Calculated properties

Mg₂CdTeO₆ [R3] / DFT-r2SCAN / formation enthalpy: -1.97 eV atom⁻¹
Ca3WO6 [P21/c], +2.4% biaxial strain in the (100) plane / DFT-PBEsol / frequency of the lowest Γ-point optical mode (negative values denote imaginary frequencies): 71.17 cm^-1
KCaYF6 [P-6] / PET-MAD-S 1.6 (machine-learned potential) / bulk modulus K: 84 GPa
CrFeCoGa [F-43m], on the lattice of CrFeCoSi / DFT-r2SCAN (remark: doubtful: the cells may be in different spin or electronic states, so their differences needn't come from the stated change; without LO-TO splitting) / top zone-centre optical mode: 338 cm^-1
Zn₄Si [Im3̄m] / PET-MAD-S 1.6 (machine-learned potential) (remark: without LO-TO splitting) / top zone-centre optical mode: 364 cm^-1
ScAlN2 [R3m], at 6 GPa / DFT-r2SCAN / atomic volume: 12.0 Å³/atom
Ti₂WCu [P4/mmm] / EAM (force field) (remark: doubtful: it relaxed to a cell whose proportions differ from the given one's by over 8%) / G_Hill: 65.68 GPa / Young's modulus (Voigt–Reuss–Hill average): 173.2 GPa / elastic tensor component C11: 220.4 GPa / elastic tensor component C12: 128.0 GPa / elastic tensor component C13: 134.2 GPa / elastic tensor component C33: 199.3 GPa
Cs₂NaRhCl₆ [Fm3̄m] / DFT-PBEsol / atomic volume: 26.5 Å³/atom
SrBaO₄ [C2/m] / AM05 / calculated direct gap Eg,dir: 2.412 eV
RaSnCl₆ [R3̄] / r²SCAN+SOC (remark: doubtful) / direction-averaged hole mass mh (harmonic mean): 2.092 m0
Na3In3SeS5 [P31m], at 0.5 GPa / DFT-HSE06 / a-axis lattice constant: 6.608 Å / cell length c: 6.811 Å / crystallographic density Dx: 4.209 g/cm3 / average nearest-neighbor distance: 2.691 Å / shortest center-to-vertex distance in the Na coordination polyhedron: 2.865 Å / longest Na bond length in the first coordination shell: 2.951 Å
KAlSeS [C2] / DFT-PBEsol (remark: doubtful: the cell and its end members may not have kept one structure) / excess enthalpy over a mechanical mixture of C2 KAlS₂ and C2 KAlSe₂: 5.844 meV atom⁻¹